Computed values

compound & symmetry & system & theory & remark & vacuum work function [eV] \\
\hline
Pd$_{4}$In$_{3}$Al & P4/mmm & (110) surface, 8.9 Å film & hybrid DFT (HSE06) & - & 4.54 \\
In$_{2}$AuCoSb$_{2}$ & R$\bar{3}$m & (11$\bar{2}$0) surface, 6.7 Å film & r²SCAN+rVV10 & - & 4.56 \\
HfZrS$_{2}$Te$_{2}$ & P2/m & two-dimensional crystal, 1 layer & optB88-vdW & - & 5.17 \\
PtPdNi$_{2}$ & R3m & (11$\bar{2}$0) surface, 4.0 Å film & hybrid DFT (HSE06) & - & 4.49 \\
Zr$_{6}$CuAs$_{2}$ & - & (10$\bar{1}$0)-oriented film, about 13 Å thick (on the ordered crystal's own axes), with Hf for the outermost Zr & DFT (r2SCAN) & - & 3.82 \\
La2PtPd2 & Immm & (010) surface, 13.3 Å film & DFT (r2SCAN) & - & 3.44 \\
Zr$_{2}$NbIn & P4/mmm & (110) surface, 9.9 Å film & DFT (PBEsol) & - & 4.35 \\
Rh$_{3}$Sn$_{4}$ & R$\bar{3}$m & (10$\bar{1}$1) surface, 3.5 Å film & DFT (PBEsol) & - & 4.49 \\
ScZr$_{5}$Zn$_{4}$ & P4/mmm & (110) surface, 4.6 Å film & DFT (PBEsol) & - & 4.03 \\
Au$_{3}$In$_{4}$Sb$_{2}$ & Immm & (100) surface, 9.3 Å film & DFT (r2SCAN) & - & 4.23 \\
Sc$_{2}$CoAl$_{4}$Ge$_{2}$ & I4/mmm & (100) surface, 8.0 Å film & hybrid DFT (HSE06) & - & 4.23 \\
WInO$_{4}$ & P2$_{1}$/c & (001) surface, 8.0 Å film & DFT (PBEsol) & - & 6.13 \\
ZnIn2Se4 & - & Cu substituting for Zn in a sheet, 1 in 4 & DFT (r2SCAN) & doubtful & 6.51 \\
Hf$_{3}$Zn$_{2}$ & P4/mmm & (101) surface, 6.3 Å film & HISS & - & 4.14 \\
MgLaRhSi2 & I-4m2 & (100) surface, 6.2 Å film & DFT (r2SCAN) & - & 3.70 \\
Sc$_{2}$CoSi$_{2}$ & C2/m & (010) surface, 7.8 Å film & DFT (r2SCAN) & - & 4.12 \\